Computed values

r2SCAN+U run on trigonal Rb3PuNb2O8 (P-3m1) finished: formation energy = -2.83 eV/atom
DFT-r2SCAN run on AgBiF4 (I41/amd) finished: formation energy = -2.12 eV/atom
DFT-r2SCAN run on tetragonal MgNb2Rh2 (P4/mbm) finished: formation energy = -0.35 eV/atom
DFT-r2SCAN run on hexagonal YAg2Zn3 (P6/mmm) finished: formation energy = -0.28 eV/atom
r2SCAN+U run on Ca3Cr2O8 (C2) finished: formation energy = -2.62 eV/atom
DFT-r2SCAN run on orthorhombic Sc3Fe4Ge2Si2 (Immm) finished: formation energy = -0.57 eV/atom
DFT-r2SCAN run on tetragonal AgCuF3 (I4/mmm) finished: formation energy = -1.54 eV/atom
DFT-r2SCAN run on Ca2CuTeO6 (P21/c) finished: formation energy = -2.03 eV/atom
DFT-r2SCAN run on V3Ni (Pm-3n) finished: formation energy = -0.17 eV/atom
r2SCAN+rVV10 run on C10H18O6Zn (P21/c) finished: formation energy = -0.51 eV/atom
r2SCAN+U run on monoclinic CuMgMn3O8 (Cm) finished: formation energy = -1.83 eV/atom
DFT-r2SCAN run on monoclinic Hf4CoPdP2 (Pm) finished: formation energy = -0.95 eV/atom
r2SCAN+rVV10 run on orthorhombic KYMnSe3 (Cmcm) finished: formation energy = -1.66 eV/atom
DFT-r2SCAN run on La4CuAl3O12 (Im-3m) finished: formation energy = -3.24 eV/atom
r2SCAN+U run on CsMnPO3F3 (P21) finished: formation energy = -2.71 eV/atom
DFT-r2SCAN run on tetragonal CaPd5Si (P4/mmm) finished: formation energy = -0.64 eV/atom
r2SCAN+U run on monoclinic CeSBr3 (C2/m) finished: formation energy = -1.63 eV/atom
DFT-r2SCAN run on monoclinic Ti2Se3 (C2/c) finished: formation energy = -1.27 eV/atom
r2SCAN+rVV10 run on orthorhombic Sn3S (Pmm2) finished: formation energy = -0.15 eV/atom
r2SCAN+rVV10 run on monoclinic Rb2CaCeS4 (P2/m) finished: formation energy = -1.98 eV/atom
DFT-r2SCAN run on tetragonal Mn2FeGe5 (P-4n2) finished: formation energy = 0.07 eV/atom
DFT-r2SCAN run on orthorhombic La2US5 (Pnma) finished: formation energy = -2.31 eV/atom
r2SCAN+rVV10 run on monoclinic AsSe2 (C2/m) finished: formation energy = -0.08 eV/atom
DFT-r2SCAN run on monoclinic Na2Cr2USe6 (C2/m) finished: formation energy = -1.23 eV/atom
DFT-r2SCAN run on monoclinic Mg3Ir2Ga7 (C2/c) finished: formation energy = -0.40 eV/atom
r2SCAN+rVV10 run on SbNSe (P21/c) finished: formation energy = -0.08 eV/atom
r2SCAN+U+rVV10 run on KMgMnBr6 (P-31c) finished: formation energy = -1.37 eV/atom
DFT-r2SCAN run on orthorhombic Sc2V4Si5 (Ibam) finished: formation energy = -0.72 eV/atom
DFT-r2SCAN run on VPd6Au5 (Immm) finished: formation energy = -0.17 eV/atom
DFT-r2SCAN run on rhombohedral CaY2Au4Zn (R-3m) finished: formation energy = -0.75 eV/atom
DFT-r2SCAN run on monoclinic Sc6ZnP2S3 (C2/m) finished: formation energy = -1.67 eV/atom
DFT-r2SCAN run on Ag2Zn3Al7 (P2/m) finished: formation energy = 0.09 eV/atom